Relaxed structures from a DFT study of Au at the Σ5 (310)[001] symmetric tilt grain boundary in bcc Mo

They can include metastable forms and reference structures, such as a clean host or a free molecule. Learned potentials proposed many of the starting structures, and made any amorphous part.

A slab (AuMo129), relaxed in r2SCAN with the first 15 atoms held:
130
Lattice="7.8769 4.9818 0 -7.8769 4.9818 0 0 0 37.72" pbc="T T F"
Mo -1.161 1.522 17.173
Mo 1.989 1.522 17.173
Mo -2.737 6.504 17.173
Mo 0.414 6.504 17.173
Mo 3.565 6.504 17.173
Mo -4.721 4.457 18.357
Mo -1.57 4.457 18.357
Mo 1.581 4.457 18.357
Mo 4.732 4.457 18.357
Mo 0.005 9.439 18.357
Mo -1.973 1.498 19.564
Mo 1.178 1.498 19.564
Mo -3.548 6.48 19.564
Mo -0.397 6.48 19.564
Mo 2.754 6.48 19.564
Mo -2.821 3.405 6.494
Mo 0.329 3.405 6.494
Mo 3.48 3.405 6.494
Mo -1.246 8.387 6.494
Mo 1.905 8.387 6.494
Mo -1.249 1.569 7.283
Mo 1.902 1.569 7.283
Mo -2.825 6.551 7.283
Mo 0.326 6.551 7.283
Mo 3.477 6.551 7.283
Mo -4.401 4.503 8.247
Mo -1.251 4.503 8.247
Mo 1.9 4.503 8.247
Mo 5.051 4.503 8.247
Mo 0.325 9.485 8.247
Mo -2.823 2.496 9.291
Mo 0.328 2.496 9.29
Mo 3.478 2.496 9.29
Mo -1.248 7.478 9.29
Mo 1.903 7.478 9.291
Mo -5.975 5.485 10.257
Mo -2.825 5.485 10.257
Mo 0.326 5.484 10.257
Mo 3.477 5.485 10.257
Mo 6.628 5.485 10.257
Mo -4.398 3.503 11.271
Mo -1.247 3.503 11.271
Mo 1.904 3.503 11.271
Mo 5.055 3.503 11.271
Mo 0.329 8.485 11.271
Mo 0.322 1.513 12.265
Mo -4.404 6.495 12.265
Mo -1.253 6.495 12.265
Mo 1.897 6.495 12.265
Mo 5.048 6.495 12.265
Mo -5.98 4.504 13.258
Mo -2.829 4.504 13.258
Mo 0.321 4.504 13.258
Mo 3.472 4.505 13.258
Mo 6.623 4.504 13.258
Mo -1.251 2.518 14.249
Mo 1.899 2.518 14.249
Mo -2.827 7.5 14.249
Mo 0.324 7.5 14.249
Mo 3.475 7.5 14.249
Mo 0.329 0.51 15.247
Mo -4.398 5.492 15.247
Mo -1.247 5.492 15.247
Mo 1.904 5.492 15.247
Mo 5.055 5.491 15.247
Mo -2.84 3.519 16.25
Mo 0.311 3.519 16.249
Mo 3.461 3.519 16.248
Mo -1.265 8.501 16.25
Mo 1.886 8.501 16.249
Mo -3.455 3.493 20.468
Mo -0.305 3.493 20.468
Mo 2.846 3.493 20.467
Mo -1.881 8.474 20.465
Mo 1.269 8.475 20.469
Mo -0.317 0.479 21.474
Mo -5.043 5.462 21.474
Mo -1.894 5.462 21.473
Mo 1.256 5.461 21.474
Mo 4.407 5.462 21.475
Mo -1.888 2.493 22.487
Mo 1.262 2.492 22.481
Mo -3.462 7.475 22.486
Mo -0.312 7.474 22.486
Mo 2.84 7.474 22.48
Mo -6.61 4.479 23.461
Mo -3.46 4.475 23.463
Mo -0.308 4.474 23.464
Mo 2.844 4.479 23.46
Mo 5.994 4.475 23.459
Mo -0.308 1.481 24.455
Mo -5.033 6.47 24.46
Mo -1.883 6.467 24.456
Mo 1.267 6.47 24.46
Mo 4.419 6.463 24.456
Mo -5.038 3.483 25.454
Mo -1.89 3.485 25.478
Mo 1.257 3.484 25.454
Mo 4.412 3.482 25.467
Mo -0.317 8.464 25.467
Mo -6.613 5.472 26.456
Mo -3.461 5.47 26.451
Mo -0.319 5.47 26.452
Mo 2.834 5.471 26.456
Mo 5.988 5.469 26.455
Mo -3.462 2.472 27.443
Mo -0.308 2.472 27.442
Mo 2.835 2.469 27.452
Mo -1.885 7.453 27.463
Mo 1.273 7.452 27.452
Mo -5.024 4.45 28.427
Mo 1.256 4.45 28.427
Mo 4.419 4.475 28.439
Mo -0.31 9.457 28.439
Mo -1.884 4.459 28.467
Mo -3.497 6.502 29.427
Mo -0.271 6.502 29.429
Mo -1.884 1.47 29.491
Mo 1.277 1.485 29.493
Mo 2.832 6.467 29.492
Mo -3.509 3.498 30.362
Mo -0.271 3.497 30.36
Mo 2.833 3.556 30.419
Mo 1.266 8.537 30.42
Mo -1.888 8.47 30.479
Mo -0.309 0.365 31.236
Mo 4.419 5.349 31.235
Mo -4.956 5.436 31.224
Mo 1.185 5.435 31.223
Au -1.886 5.567 31.485

A slab (AuMo129), relaxed in r2SCAN with the first 15 atoms held:
130
Lattice="7.8769 4.9818 0 -7.8769 4.9818 0 0 0 37.72" pbc="T T F"
Mo -1.161 1.522 17.173
Mo 1.989 1.522 17.173
Mo -2.737 6.504 17.173
Mo 0.414 6.504 17.173
Mo 3.565 6.504 17.173
Mo -4.721 4.457 18.357
Mo -1.57 4.457 18.357
Mo 1.581 4.457 18.357
Mo 4.732 4.457 18.357
Mo 0.005 9.439 18.357
Mo -1.973 1.498 19.564
Mo 1.178 1.498 19.564
Mo -3.548 6.48 19.564
Mo -0.397 6.48 19.564
Mo 2.754 6.48 19.564
Au -1.255 5.465 5.381
Mo -2.836 3.387 6.465
Mo 0.332 3.389 6.464
Mo 3.445 3.417 6.493
Mo -1.251 8.369 6.46
Mo 1.929 8.397 6.493
Mo -1.254 1.568 7.259
Mo 1.891 1.552 7.303
Mo 3.475 6.533 7.303
Mo -2.884 6.588 7.268
Mo 0.376 6.588 7.266
Mo 5.047 4.505 8.25
Mo 0.319 9.486 8.249
Mo -4.403 4.506 8.253
Mo -1.254 4.483 8.262
Mo 1.894 4.505 8.254
Mo -2.826 2.498 9.284
Mo 0.322 2.498 9.284
Mo 3.465 2.504 9.304
Mo -1.252 7.48 9.277
Mo 1.908 7.486 9.305
Mo -5.98 5.485 10.267
Mo -2.828 5.492 10.252
Mo 0.323 5.492 10.252
Mo 3.475 5.485 10.267
Mo 6.624 5.485 10.251
Mo -4.4 3.507 11.272
Mo -1.25 3.507 11.262
Mo 1.901 3.507 11.273
Mo 5.054 3.505 11.272
Mo 0.323 8.487 11.272
Mo 0.318 1.515 12.264
Mo -4.407 6.496 12.271
Mo -1.256 6.497 12.261
Mo 1.895 6.497 12.271
Mo 5.047 6.497 12.264
Mo -5.982 4.505 13.262
Mo -2.83 4.505 13.257
Mo 0.319 4.505 13.257
Mo 3.469 4.505 13.262
Mo 6.621 4.506 13.257
Mo -1.253 2.521 14.248
Mo 1.897 2.52 14.249
Mo -2.829 7.501 14.25
Mo 0.322 7.501 14.25
Mo 3.473 7.502 14.248
Mo 0.328 0.511 15.247
Mo -4.398 5.492 15.25
Mo -1.247 5.493 15.247
Mo 1.904 5.492 15.25
Mo 5.055 5.492 15.247
Mo 0.309 3.52 16.25
Mo 3.461 3.519 16.25
Mo -1.265 8.501 16.25
Mo -2.841 3.52 16.251
Mo 1.886 8.501 16.252
Mo -3.454 3.493 20.469
Mo -0.303 3.494 20.47
Mo 2.848 3.494 20.468
Mo -1.88 8.476 20.466
Mo 1.27 8.476 20.47
Mo -0.316 0.481 21.475
Mo -5.041 5.464 21.476
Mo -1.893 5.464 21.473
Mo 1.257 5.463 21.477
Mo 4.408 5.464 21.475
Mo -1.886 2.496 22.487
Mo 1.264 2.494 22.48
Mo -3.461 7.476 22.486
Mo -0.31 7.475 22.485
Mo 2.841 7.475 22.48
Mo -6.61 4.48 23.463
Mo -3.46 4.477 23.466
Mo -0.305 4.477 23.465
Mo 2.847 4.48 23.462
Mo 5.995 4.475 23.462
Mo -0.306 1.483 24.454
Mo -5.032 6.473 24.465
Mo -1.882 6.469 24.458
Mo 1.269 6.473 24.465
Mo 4.42 6.465 24.455
Mo -5.036 3.484 25.453
Mo -1.888 3.484 25.482
Mo 1.259 3.485 25.454
Mo 4.416 3.485 25.465
Mo -0.315 8.466 25.464
Mo -6.61 5.474 26.459
Mo -3.455 5.468 26.452
Mo -0.32 5.468 26.452
Mo 2.837 5.473 26.459
Mo 5.99 5.472 26.457
Mo -3.456 2.48 27.429
Mo -0.307 2.48 27.428
Mo 2.852 2.466 27.464
Mo -1.882 7.446 27.47
Mo 1.262 7.449 27.463
Mo -5.019 4.448 28.426
Mo 1.257 4.448 28.427
Mo 4.425 4.476 28.429
Mo -0.31 9.458 28.428
Mo -1.881 4.479 28.5
Mo -1.882 1.493 29.495
Mo 1.28 1.498 29.488
Mo -3.466 6.472 29.454
Mo -0.295 6.473 29.454
Mo 2.833 6.48 29.487
Mo -3.544 3.516 30.337
Mo -0.226 3.516 30.336
Mo 2.876 3.548 30.415
Mo -1.884 8.515 30.434
Mo 1.233 8.529 30.416
Mo -0.348 0.367 31.244
Mo -5.056 5.446 31.204
Mo 1.293 5.446 31.203
Mo 4.463 5.35 31.244
